DFT-PBEsol gives Lu$_{2}$Co$_{15}$Ru$_{2}$ (R$\bar{3}$m, rhombohedral) a net spin moment of 1.2 μ_B/atom. DFT-r2SCAN gives strontium carbide (Cmcm, orthorhombic) a density ρ of 3.71 g/cm³ and a cohesive energy of 5.66 eV/atom. In experiments on SrC2 (tetragonal, I4/mmm), the density is 3.2 g/cm³. derived from diffusion Monte Carlo on cohesion (with LDA's fixed nodes) and from the RPA on formation and cohesion (on r2SCAN's orbitals) gives rhombohedral aluminum carbide an amount by which the random phase approximation underestimates the cohesive energy of 0.33 eV/atom. r2SCAN+rVV10 gives arsenic trioxide(20$\bar{2}$1) (P321, trigonal) an IP of 5.7 eV.